Computed values

[r2SCAN molecular dynamics] initially bare β-Si3N4(10-10), then modified (added HF: 6.8 per nm²), recoil ejection of SiF2 from the surface, kick along the outward normal to the group SiF2 as a whole, which has 2 Si-N bonds to the surface and whose Si lies 2.26 Å below the highest atom, 1.32 nm² cell at 0 K, one trajectory after a recoil of 13.9 eV: largest displacement in the slab (as the SiF2 comes clear) = 0.45 Å
[r2SCAN molecular dynamics] hydroxylated monoclinic HfO2(001), with 7.6 bridging OH per nm², then modified (added HCl: 5.7 per nm²), recoil ejection of H2O from the surface, kick along the outward normal to the group H2O as a whole, which has 1 O-Hf bond to the surface and whose O lies 1.14 Å below the highest atom, 1.06 nm² cell at 0 K, one trajectory after a recoil of 1.915 eV (remark: may be off, as the trajectory didn't conserve energy well): largest displacement in the slab (as the H2O comes clear) = 0.42 Å
[r2SCAN molecular dynamics] initially bare TiN(100), then modified (added H: 2.8 per nm²), recoil ejection of TiH from the surface, kick along the outward normal to the group TiH as a whole, which has 5 Ti-N bonds to the surface and whose Ti lies 1.74 Å below the highest atom, 0.71 nm² cell at 0 K, one trajectory after a recoil of 8.873 eV: largest displacement in the slab (as the TiH comes clear) = 0.19 Å
[r2SCAN molecular dynamics] (110) surface of molybdenum, initially bare, with 3.6 fluorine atoms added per square nanometer, recoil ejection of MoF from the surface, kick along the outward normal to the group MoF as a whole with ligands that it shared with its neighbours, which has 10 Mo-Mo and 2 F-Mo bonds to the surface and whose Mo lies 1.43 Å below the highest atom, 0.84 nm² cell at 0 K, one trajectory after a recoil of 9.093 eV: largest displacement in the slab (as the MoF comes clear) = 0.24 Å